First-principles data

| formula | symmetry | case | method | remark | substitution energy [eV] |
|---|---|---|---|---|---|
| Zr4PtPd3Si4 | Pm | V substituting for Zr (site 2 of 4), 1 in 8 | DFT-LDA | doubtful: it includes the strain energy of another functional's geometry | 2.03 |
| 15R-SiC | R3m | P substituting for C (site 1 of 5), 1 in 20 | PET-OMAD-S (machine-learned potential) | - | 1.60 |
| GeSn₃O₈ | Immm, #71 | substitutional P on the O site (site 3 of 3), 1 in 16 | DFT (PBEsol) | doubtful: it includes the strain energy of another functional's geometry | 6.09 |
| Al₂Ga₂SiO₈ | C2/m, #12 | substitutional Sn on the Ga site, 1 in 4 | DFT (PBEsol) | doubtful: it includes the strain energy of another functional's geometry | 3.41 |
| platinum palladium silicide (Pt₃PdSi₄) | Pm, #6 | substitutional Ni on the Pt site (site 2 of 3), 1 in 12 | DFT (r2SCAN) | doubtful: it includes the strain energy of another functional's geometry | 0.45 |
| CuAu-I ordered InGaAs2 | P-4m2 | Ti substituting for Ga, 1 in 8 | DFT (PBEsol) | doubtful | 0.47 |
| tantalum niobium carbide (Ta₂Nb₃C₅) | R3̄m, #166 | substitutional Bi on the Ta site, 1 in 8 | DFT (r2SCAN) | - | 7.72 |
| BaFeCoAs2 | I-4m2 | Mo substituting for Fe, 1 in 5 | DFT (PBE) | - | 0.29 |